Simulation summary

ωB97M-V/SMD//B3LYP-D4 run on acid hydrolysis of the Si–N bond in the SiCN cluster model Si(NH2)3-N(CH3)SiH3 by aqueous H3O⁺, plus 3 explicit H2O, etchant conc. 1 M, proceeding associatively (remark: this method missed its lab check) finished: electronic energy change from the isolated reactants to intermediate 3 (adduct) = -165.2 kJ/mol, electronic energy of the fourth transition state relative to the separated reactants (Si-O forms and 2 H transfers) = -95.5 kJ/mol, electronic energy of INT4 (adduct) relative to the separated reactants = -186.2 kJ/mol, electronic energy of the fifth transition state relative to the separated reactants (H transfer) = -152.5 kJ/mol, relative electronic energy of adduct IM5 (separated reactants as zero) = -158.2 kJ/mol, electronic energy of the sixth transition state relative to the separated reactants (H transfer) = -149.3 kJ/mol
PBEsol (partly with r2SCAN force constants) + T-matrix and Boltzmann transport run on 4H-SiC, Li_{Si}, 4H structure, k site of the Si sublattice, defect charge -3, 1e20 defects per cm³, phonon-carrier scattering excluded, isotropic average (remark: the same calculation in r2SCAN missed its lab check on dopants that give free carriers; the defect's scattering is probably a little low) finished: κ_L (300 K, defect IFC perturbation only) = 228 W m⁻¹ K⁻¹
LAK on r2SCAN geometries run on amorphous ternary oxide containing gallium and zinc in a mole ratio of 2 to 1, O atom (bonded to 3 Ga; 3.12 Å from the defect) at an O vacancy holding one H (charge +1; as H on metal; the missing O was bonded to 3 Ga; nearest metals Ga at 1.8 Å, Ga at 2.0 Å, Ga at 2.3 Å, Ga at 3.3 Å and Zn at 3.4 Å) (remark: such values missed their lab check; a learned potential made the glass) finished: C_Q (e²qQ/h) of ¹⁷O = 5.37 MHz
CCSD(T)//PBE0-D3(BJ) run on gas-phase reaction As(OiPr)3 + NH3 → As(NH2)(OiPr)2 + iPrOH (remark: not checked against measurements) finished: reaction enthalpy change, ΔH_rxn (298 K) = 33.1 kJ/mol
r2SCAN with semicore states run on non-crystalline In–Ga–Zn oxide with [In]:[Ga]:[Zn] = 10:1:1, O atom (bonded to 3 In at 2.00 to 2.18 Å), quenched structure 1, no defects (remark: such values missed their lab check; a learned potential made the glass) finished: C_Q (e²qQ/h) of ¹⁷O = 3.78 MHz
HSE06 run on Si dangling bond (three Si back bonds) near the interface of ZrO2/SiO2/Si(001), top interface SiO2/Si(001), no. 1, 0.6 Å on the Si side (remark: one site in one model; shallow levels aren't counted) finished: ground-state charge state in the p-type limit (E_F at the Si VBM) = 0.00 e, q(E_F = E_C), Si = -1 e
LC-ωPBE-D3(BJ)/SMD//B3LYP-D4 run on HF-induced splitting of Ge(OH)F2-OGe(OH)3 (GeO2 model cluster) at its Ge–O bond under aqueous conditions, microsolvated by 3 extra waters, 1 mol/L etchant, associative route, not the most favorable path found (remark: this method missed its lab check) finished: maximum Gibbs energy rise from the reactants or any minimum to a later transition state at 25 °C = 43.5 kJ/mol
r²SCAN run on monoclinic HfO2 in P21/c, Si on Hf's site next to a vacancy of O, charge -1, at a 3-fold site of O, C1 symmetry, atom: the defect's Si, with 2 O and 1 Hf as neighbours finished: maximum eigenvalue of the atom's 3×3 on-site Hessian block (all other atoms frozen) = 23.5 eV/Å², self-force constant along the middle principal axis with the rest of the lattice frozen = 18.2 eV/Å², on-site IFC (softest axis, other atoms fixed) = 7.14 eV/Å²
r²SCAN run on interstitial O in amorphous In-Ga-Zn oxide (In:Ga:Zn = 2:3:1), at a site where it rests at charge 0 as a peroxide ion, with O bonded to Ga at 1.93 Å, Ga at 1.96 Å, and O bonded to Ga at 2.00 Å, Ga at 2.07 Å, Fermi level at the conduction band minimum, against ½O2 (remark: a learned potential made the glass; not checked against measurements, and a related check on crystals missed; one site in one model; includes a lasting rearrangement of the glass) finished: energy required to form the defect in charge state -2 = -0.55 eV
harmonic transition-state theory on r2SCAN+rVV10//rev-vdW-DF2 run on *CHNH → *CH + *NH on the Al-terminated (110) facet of Al3Ta (remark: the same calculation in rev-vdW-DF2 missed its lab check on barriers) finished: log10(k_1/s⁻¹), forward step, T = 200 °C = 4.7, log10(k_1/s⁻¹), forward step, T = 300 °C = 6.1, log10(k_1/s⁻¹), forward step, T = 400 °C = 7.1, log10 of the reverse reaction rate per site in s⁻¹ at unit coverages and 300 °C = -2.8
r²SCAN run on non-crystalline In–Ga–Zn oxide with [In]:[Ga]:[Zn] = 5:1:3, O atom (bonded to 3 In and 1 Zn at 1.92 to 2.27 Å), quenched structure 1, no defects (remark: such values missed their lab check; a learned potential made the glass; the sign means little, as η is near 1) finished: C_Q (e²qQ/h) of ¹⁷O = 1.46 MHz, η_Q = 0.91
ωB97M-V//ωB97X-D3(BJ) run on gaseous C6H9O (SMILES O=C1[CH]CCCC1) (remark: not checked against measurements) finished: AIE (cation rearranges) = 7.51 eV
RPBE//rev-vdW-DF2 run on H adsorbed on the Co/Si-terminated CoSi(100) surface with 12.8 preadsorbed Si atoms per nm², A = 1.56 nm² (remark: the same calculation in rev-vdW-DF2 missed its lab check on clean surfaces) finished: formation energy relative to H2(g) = -0.53 eV
r2SCAN+rVV10 run on Ti_6 on α-cristobalite SiO2(101) with 4.9 F/nm², energetically best arrangement flat on the substrate (remark: may include a change of the surface itself; an atom lies within the surface; the flat form isn't level) finished: shortest Ti-Ti bond length in the cluster = 2.42 Å, closest contact with a surface O atom = 2.02 Å, cluster charge by Bader (QTAIM) partitioning = 3.14 e, total Hirshfeld spin moment of the cluster = 5.7 Bohr magnetons, cluster adhesion energy referenced to the unrelaxed gas-phase cluster in its supported shape (positive means bound) = 5.29 eV
B2GP-PLYP-D3(BJ)//ωB97X-D3(BJ) run on gaseous GeF3(OH), name: trifluoro(hydroxy)germane (remark: not checked against measurements) finished: IE_v = 13.67 eV, adiabatic ionisation energy = 12.60 eV, adiabatic electron affinity = 1.01 eV, VDE (anion) = 3.34 eV
PBEsol + defect scattering theory run on orthorhombic ZrSi2 in Cmcm, Zr_{i} (remark: not checked against measurements; a host atom left its site as it relaxed) finished: isotropic average of the dilute-limit defect resistivity per at.% = 60.7 μΩ cm per at.%
transition-state theory on HSE06-D3(BJ)//r2SCAN+rVV10 run on H-Ge(111) surface with each top Ge atom singly terminated, etch step (*Ge)3GeH + H2O(g) → (*Ge)2GeH(OH) + *GeH (H2O breaking the Ge-Ge back bond), in-plane cell area of 1.25 nm² (remark: r2SCAN+rVV10 missed its lab check on barriers) finished: log₁₀[r(1 Torr, 25 °C)/s⁻¹] for reaction from the gas phase (r per free site) = -30.1, log₁₀[r(1 Torr, 250 °C)/s⁻¹] for reaction from the gas phase (r per free site) = -16.1, log₁₀[r(1 Torr, 600 °C)/s⁻¹] for reaction from the gas phase (r per free site) = -8.5, log10 of the forward rate constant (s⁻¹) at 25 °C, starting from the adsorbed reactant = -23.9
HSE06 on r2SCAN geometries run on amorphous InGaZnO4 (cooled at 270 K/ps), O atom (bonded to 1 In and 2 Ga; 2.93 Å from the defect) at interstitial H (charge -1; as H on metal; nearest metals In at 1.7 Å, Zn at 3.0 Å, Ga at 3.2 Å, Zn at 3.4 Å and Zn at 3.5 Å) (remark: such values missed their lab check; a learned potential made the glass; usually not the lowest form at this charge) finished: C_Q (e²qQ/h) of ¹⁷O = 4.00 MHz
r²SCAN run on V_O–2F complex near the interface of a-HfO2 on a-SiO2, depth in a-HfO2 = 1.2 Å, relative to interface 1 (remark: one site in one model; a nearby site is lower; a lower state of another sort isn't counted; a lower structure may be missing; includes a wider rearrangement of the stack; not checked against measurements) finished: energy of reaction for passivation, atoms referenced to F2 molecules, Fermi energy at midgap of a-HfO2 (negative = exothermic) = -9.22 eV, passivation energy by reaction with 2 HF molecules and release of H2, negative if exothermic, Fermi level at midgap of amorphous HfO2 = -3.58 eV
r2SCAN+rVV10 run on (0001)-oriented α-Al2O3 with its surface hydroxylated to 15.3 bridging OH per nm², C atom (in C2H6AlO3; bonded to 3 H and O) of the adsorbed product of the step O-AlMe2* + O3 → O-AlMe(OOOMe)* (earlier: AlMe3 monomer binds at O-H and loses Me as CH4), θ = 0.73 nm⁻² (remark: the product may have lower forms) finished: C–H bond length = 1.09 Å, C–O bond length = 1.42 Å, perpendicular height above the outermost heavy atom of the adsorbate-free substrate = 3.2 Å
LAK with a full core hole on r2SCAN geometries run on non-crystalline In–Ga–Zn oxide with [In]:[Ga]:[Zn] = 3:1:2, O atom (neighbours Zn at 1.98 Å (which has 4 O), In at 2.13 Å (6 O), In at 2.19 Å (6 O), In at 2.23 Å (5 O)), defect-free, melt-quenched sample 2, broadened by 1 eV, energy scale aligned to the experimental peak of ZnO (remark: such values missed their lab check; a learned potential made the glass) finished: E_onset (O K-edge, σ = 0.25 Mb) = 532.13 eV, E_centroid (O K-edge XAS, 528–548 eV) = 538.20 eV, O K-edge XANES peak energy (peak 1 of 4) = 533.7 eV, O K-edge photoabsorption peak location (no. 2 of 4) = 535.3 eV, O K-edge absorption peak energy (3rd of 4 peaks) = 536.9 eV, O K-edge XAS peak position (4th of 4 peaks) = 539.1 eV
ωB97M-V/SMD//B3LYP-D4 run on second transition state for cleavage of the Ge–Si bond in the SiGe cluster model Ge(GeH3)(SiH3)(OH)-SiH3 by HF2⁻ in water, 3 further explicit waters, etchant at 1 mol/L, direct path with no adduct; at this point: 3 H transfers finished: IAO charge on the central Ge atom = 0.89 e, partial charge on the leaving silicon from intrinsic atomic orbital analysis = -0.03 e
optB88-vdW//rev-vdW-DF2 run on the reaction SiH4* + Cl* → SiH3* + HCl* on Si-terminated Mo3Si(110) (remark: not checked against measurements) finished: energy of reaction with all species adsorbed separately = 1.08 eV
HISS run on O-deficient site (V_O) with added S close to the a-Al2O3/a-InGaZnO4 interface, depth in a-Al2O3 = 5.1 Å, relative to interface 1 (remark: one site in one model; a nearby site is lower; a lower state of another sort isn't counted; a lower structure may be missing; includes a wider rearrangement of the stack; not checked against measurements) finished: passivation reaction energy (negative if exothermic) exchanging atoms with orthorhombic S8 (Fermi level at mid-gap of amorphous InGaZnO4) = 0.06 eV, ΔE_rxn for passivation from H2S releasing H2 (exothermic negative), at mid-gap E_F of amorphous InGaZnO4 = 0.56 eV